Calculated properties

formula & symmetry & system & method & remark & result \\
\hline
Zr₂PdAl₃ & P6₃/mmc, hexagonal & - & GGA-PBEsol & - & DOS near EF (about ±0.4 eV) 0.830 states/eV per atom; polycrystalline shear modulus in the Voigt-Reuss-Hill approximation 80.40 GPa; Young's modulus (Voigt–Reuss–Hill average) 200.8 GPa; C11 241.5 GPa; C12 69.67 GPa; C13 87.17 GPa \\
Ti₈GaC₄ & I4/m, tetragonal & Zr on the Ti site (Zr_Ti) (site 2 of 2), 12.5% Zr doping & HSEsol & - & DOS near EF (about ±0.4 eV) 0.399 states/eV per atom \\
Mn₃Pd₄Zn & I4/mmm, tetragonal & - & GGA-PBEsol & - & DOS near EF (about ±0.4 eV) 0.381 states/eV per atom; max. atomic spin moment ms 3.902 Bohr magnetons \\
RuPd₇ & Fm-3m, cubic & Mn on the Ru site (Mn_Ru), 1-in-4 replacement & r²SCAN & - & DOS near EF (about ±0.4 eV) 1.491 states/eV per atom; electron spin polarization in an energy window around EF -5.83 %; max. atomic spin moment ms 4.192 Bohr magnetons \\
MoP₂ & Cmc2₁, orthorhombic & Zr on the Mo site (Zr_Mo), 1-in-12 replacement & LDA & - & DOS near EF (about ±0.4 eV) 0.229 states/eV per atom \\
InBP₂ & P3m1, trigonal & Cd on the In site (Cd_In) (site 1 of 2), 1-in-8 replacement & HSE03 & - & DOS near EF (about ±0.4 eV) 0.098 states/eV per atom \\
IrAl5 & I4/mcm & - & BLYP & - & DOS near EF (about ±0.4 eV) 0.315 states/eV per atom \\
Zr2PdGe2 & P4/mbm & neutral Ge-on-Pd antisite, 30-atom cell & GGA-PBEsol & - & DOS near EF (about ±0.4 eV) 0.469 states/eV per atom \\
Sr4Pd5Zn3 & P-6m2 & Cu substituting for Pd (site 2 of 4), 1 in 15 & HISS & - & DOS near EF (about ±0.4 eV) 0.337 states/eV per atom \\
La2Pd4InGe3 & P-4m2 & - & r²SCAN & - & DOS near EF (about ±0.4 eV) 0.548 states/eV per atom \\
anti-ThCr2Si2-type La₂BiO₂ & - & Cl on the O site (Cl_O), 1-in-10 replacement & r2SCAN+rVV10 & doubtful: the average over energy may be far from the value at the Fermi level itself, and can even change the other way & DOS near EF (about ±0.4 eV) 0.141 states/eV per atom \\
Ni₂AlO₄ & I4₁/amd, tetragonal & neutral Al monovacancy (V_Al), supercell of 28 atoms & GGA-PBEsol & - & DOS near EF (about ±0.4 eV) 0.445 states/eV per atom; electron spin polarization in an energy window around EF 87.10 %; total spin magnetic moment of the cell 9 Bohr magnetons; max. atomic spin moment ms 0.897 Bohr magnetons \\
CrB₄ & Immm, orthorhombic & P on the B site (P_B), 1-in-24 replacement & LDA & - & DOS near EF (about ±0.4 eV) 0.161 states/eV per atom \\
IrRh2Al3 & P4/mmm & - & HSE03 & - & DOS near EF (about ±0.4 eV) 0.228 states/eV per atom \\
La₈Ru₃Pt₂ & P-1, triclinic & neutral La on the Ru site (La_Ru) (7-fold site), supercell of 26 atoms & GGA-PBEsol & - & DOS near EF (about ±0.4 eV) 0.934 states/eV per atom \\
hexagonal WC & P-6m2 & Cd substituting for W, 1 in 18 & vdW-DF-cx & - & DOS near EF (about ±0.4 eV) 0.234 states/eV per atom \\
Nb₃Ti₅C₈ & R3m, rhombohedral & Sc on the Ti site (Sc_Ti) (site 4 of 5), 20% Sc doping & SG4 & - & DOS near EF (about ±0.4 eV) 0.267 states/eV per atom \\
HfZr2Rh2NiAl3 & Cm & - & GGA-PBEsol & - & DOS near EF (about ±0.4 eV) 0.552 states/eV per atom \\
TiMo2Al8 & Cm & Fe substituting for Mo (next to 12 Al), 1 in 10 & r²SCAN & - & DOS near EF (about ±0.4 eV) 0.414 states/eV per atom; electron spin polarization in an energy window around EF 0.51 %; total spin magnetic moment of the cell 2.252 Bohr magnetons; max. atomic spin moment ms 2.334 Bohr magnetons \\
δ-Al₃Ni₂ & P-3m1, trigonal & Ru on the Ni site (Ru_Ni), 1-in-12 replacement & HSE & - & DOS near EF (about ±0.4 eV) 0.246 states/eV per atom \\
Rh₂MoO₆ & P4₂/mnm, tetragonal & neutral O monovacancy (V_O) (site 2 of 2), supercell of 36 atoms & HSEsol & - & DOS near EF (about ±0.4 eV) 0.047 states/eV per atom \\
Ti₃Ir₄In & P4/mmm, tetragonal & - & HSE & - & DOS near EF (about ±0.4 eV) 0.381 states/eV per atom \\
Pd₅AuCu₂ & I4/mmm, tetragonal & neutral N in an interstitial position (Nᵢ), supercell of 32 atoms & r2SCAN+rVV10+SOC & - & DOS near EF (about ±0.4 eV) 0.769 states/eV per atom \\
La2Ir5B4 & Fmmm & neutral Ir vacancy (site 1 of 3), 33-atom cell & optB86b-vdW & - & DOS near EF (about ±0.4 eV) 0.280 states/eV per atom \\